DFT results

Rh-Co-Ag-Au compound RhCo$_{3}$Ag$_{3}$Au (P$\bar{4}$m2) by PBEsol -> calculated band gap 0.00 eV
hafnium zirconium titanium nitride (Hf$_{2}$ZrTiN$_{4}$) (C2/m), uniaxially strained by -1% along [100] by r2SCAN -> d$_{max}$ from Zr to its first coordination shell 2.270 Å, average transverse strain 0.276 %